PBE+D3(BJ) gives Sb2STe2 in P1, no. 1 a cell parameter a of 4.143 angstrom, a lattice constant b of 10.14 angstrom and a c of 10.92 angstrom.
HSE06 hybrid DFT gives the (11-20) surface of Li2Zn2PAs in R3m (4.1 Å film) a calculated bandgap of 2.27 eV.
CHGNet 0.3.0 (machine-learned potential) gives the Heusler MnNi2Ge (110) surface (4.1 Å film) an E_surf of 0.86 J/m^2.
DFT (PBEsol) predicts that BaSrTi2O6 in Fm-3m, no. 225 (remark: doubtful: it includes the strain energy of another functional's geometry) has a ΔH_mix relative to SrTiO3 (I4/mcm) and BaTiO3 (I4/mcm) of 8.428 meV/atom.
HSE06@PBE gives a slab cut parallel to the (001) plane of ZrSiO4 (about 8 Å thick, with Se for the outermost O) a calculated Eg^dir of 1.782 eV.
AM05 gives the ordered Mg0.5Zn0.5O (100) surface in C2/m, no. 12 (12.9 Å film) (remark: doubtful: it includes the strain energy of another functional's geometry) an E_surf of 1.05 J/m^2.
PBEsol0 gives the GaAl4PAs4 (11-20) surface in R3m, no. 160 (8.0 Å film) an electron affinity of 3.75 eV.
r2SCAN meta-GGA predicts that the ordered Sr0.5Ca0.5Te (110) surface in P4/mmm, no. 123 (16.2 Å film) has an E_surf of 0.33 J/m^2.
MACE-MPA-0 (machine-learned potential) gives the point defect Ge_Al (site 2 of 3) in ordered Ga0.5Al0.5N in P3m1, no. 156 (1 in 12) an energy of substitution of 2.93 eV.
DFT-LDA predicts that the neutral point defect In_Ga (next to 1 In and 3 S) in InGa3Se2S2 in P3m1, no. 156 (32-atom cell, from the pure elements) (remark: doubtful: it includes the strain energy of another functional's geometry) has a ΔEf of 0.05 eV.
DFT-LDA gives the (010) surface of Al2PSb in Cm (6.2 Å film) an ionization potential (IP) of 5.25 eV.
MEAM (force field) predicts that the PtCu3 (010) surface in C2/m, no. 12 (5.4 Å film) has an E_surf of 1.69 J/m^2.